DFT results

| crystal | space group | case | experiment | method | B0 [GPa] |
|---|---|---|---|---|---|
| Ge2SSe | R-3m | - | - | PBE | 61 |
| Ba2LaFeO6 | Fm-3m, #225 | - | - | PET-OMat-S (machine-learned potential) | 100 |
| trigonal Te | P3_121, #152 | - | bulk modulus 23 GPa (298 K) | PET-OMat-S+D3(BJ) (machine-learned potential) | 34 |
| YScAlN3 | P3m1, #156 | at the lattice parameters of YScGaN3 | - | PBEsol | 178 |